Calculations on SbGa2NAs2 in Imm2 with DFT (PBEsol) yield an E_form of 0.10 eV/atom.
Calculations on HfCl2Br2 in P2/c with GAM (remark: doubtful: it includes the strain energy of another functional's geometry) yield an E_form of -1.51 eV/atom.
Calculations on Cd2Pb2AsP2Sb in #5 with DFT (r2SCAN) yield an E_form of 0.00 eV/atom.
Calculations on Ta2Ti2GeSi in #99 with DFT (r2SCAN) yield an E_form of -0.54 eV/atom.
With DFT (LDA), we obtain for CuInSTe in I212121 an E_form of -0.36 eV/atom.
Calculations on Ba4SeTe3 in #65 with SevenNet-l3i5 (machine-learned potential) yield an E_form of -1.87 eV/atom.
With PET-OMAD-S (machine-learned potential), we obtain for Be3ZnS2Se2 in #160 an E_form of -0.86 eV/atom.
Calculations on Cs3La2ScS6 in #8 with PET-MAD-S 1.6+D3(BJ) (machine-learned potential) yield an E_form of -2.19 eV/atom.
With optB88-vdW, we obtain for BaGaSi in #47 an E_form of -0.50 eV/atom.
With vdW-DF3-opt1, we obtain for Hf2Zn2Sn in #65 an E_form of -0.32 eV/atom.
Calculations on La2IrAg in P4/mmm with rMS-RPBEl yield an E_form of -0.39 eV/atom.
Calculations on In3GaSb2As2 in #156 with DFT (PBEsol) yield an E_form of -0.09 eV/atom.
Calculations on TlPF6 in R-3m with DFT (PBEsol) yield an E_form of -2.52 eV/atom.
Calculations on Al4NP3 in #8 with PET-OMat-S (machine-learned potential) yield an E_form of -0.67 eV/atom.
With DFT (r2SCAN), we obtain for Mg3ZnO4 in #47 an E_form of -2.67 eV/atom.
Calculations on MoVSe2Te2 in #156 with rVV10 yield an E_form of -0.40 eV/atom.
With DFT (LDA), we obtain for InGa5TlSb7 in #160 an E_form of -0.08 eV/atom.
With MS-B86bl, we obtain for RhIn in P213 (remark: doubtful: it includes the strain energy of another functional's geometry) an E_form of -0.31 eV/atom.
With PET-MAD-S 1.6 (machine-learned potential), we obtain for RaAuSF in P4/nmm an E_form of -2.07 eV/atom.
Calculations on TiTaCu2 in Fm-3m with PET-OMAD-S (machine-learned potential) yield an E_form of 0.09 eV/atom.
With hybrid DFT (HSE06), we obtain for ZrV3Co2 in #42 an E_form of 0.13 eV/atom.
Calculations on Cs2Mg2AsSb in #99 with DFT (PBEsol) yield an E_form of -0.63 eV/atom.
Calculations on AuNCO in #63 with r2SCAN+D3(BJ) yield an E_form of 0.39 eV/atom.
Calculations on Cu2AuAsSe4 in #121 with TM yield an E_form of 0.05 eV/atom.